Within DFT (r2SCAN), MnCo2Zn2 in P4_12_12 is found to have a calculated bandgap energy of 0.0 eV.

Within DFT-PBE, GeO2 (germanium(IV) oxide) in I4_132 is found to have a calculated bandgap energy of 3.3 eV. In the lab, GeO2 (rutile, P42/mnm) shows a band gap of 4.68 eV.

Within DFT (r2SCAN), BaRh3Pb2 in P6mm is found to have a calculated bandgap energy of 0.0 eV.

La3NiO6 in P2/m was studied in DFT (r2SCAN), where its calculated bandgap energy equals 0.9 eV.